First-principles data

tetragonal CaO₉Sr₂Ti₃ (110) in P4/mmm, No. 123 / band alignment in G0W0 (on r2SCAN's bands) (remark: about 1.5 eV less on a face of like energy; the crystal distorts in a learned potential) / E_vac − E_VBM at the G0W0 level 7.38 eV / one-shot GW electron affinity at the most stable facet 3.65 eV
tetragonal Al₂Ba₃O₆ in I4/mmm, No. 139 / r2SCAN meta-GGA / V/N 14.8 Å³/atom
orthorhombic Ga₂Ru in Fddd, No. 70 / the study of doping limits (r2SCAN+rVV10, against HSE06's band edges) / n-type doping limit below the CBM 0.07 eV / p-type doping limit relative to the valence band maximum -1.13 eV
monoclinic ordered BeSiSb₀.₁₂₅As₀.₃₇₅P₁.₅ in C2, No. 5 / HSE06 hybrid DFT / V/N 17.4 Å³/atom
monoclinic CuGa₃Li₂ in C2/c, No. 15 / r2SCAN meta-GGA / V/N 15.0 Å³/atom
K2NiF4-type Ba₂O₄Zr, start: r²SCAN / G0W0 from r2SCAN / smallest vertical quasi-particle gap at the G₀W₀ level with an r²SCAN reference 5.37 eV / direct QP gap minus fundamental QP gap (G_0W_0 from r2SCAN) 0.18 eV
NaCl-type CaTe / the study of doping limits (r2SCAN, against HSE06's band edges) / n-type doping limit below the CBM -1.08 eV / p-type doping limit relative to the valence band maximum -0.53 eV / lower of the two doping limits, each measured into the gap from its band edge -1.08 eV
monoclinic C₃Hf₄ in C2/m, No. 12 / r2SCAN meta-GGA / V/N 14.3 Å³/atom
cubic AcNi₂ in Fd3̄m, No. 227 / r2SCAN meta-GGA / E_f -0.07 eV atom⁻¹
trigonal Cd₃STe₂ in P3m1, No. 156, Rh replacing Cd / r2SCAN+rVV10, against HSE06's band edges / EC − ED 0.56 eV / distance of the deepest charge transition level from the closer band edge 0.44 eV
hexagonal Ag₃Y₇ in P6₃mc, No. 186 / r2SCAN meta-GGA / mean formation energy of a set of vacancies 1.18 eV
Bi7Ga16PS32 in I4 / r2SCANh / V/N 24.4 Å³/atom
tetragonal BPSi₂ in I4̄2d, No. 122 / HSE06 hybrid DFT / theoretical smallest direct gap 0.95 eV
orthorhombic Ga₂MgPt₂ (101) in Pmmn, No. 59 / r2SCAN meta-GGA / surface energy per unit area 1.10 J m⁻²
tetragonal Li₂NdZn₄ in I4/mmm, No. 139 / r2SCAN+rVV10 / crystal density 5.83 g/cc / energy relative to competing phases 4 meV per atom / DOS at the Fermi level 0.43 per eV per atom
hexagonal BaO₄Sn₃ in P6̄2c, No. 190 / HSE06 hybrid DFT / magnetization M 0.00 μB/atom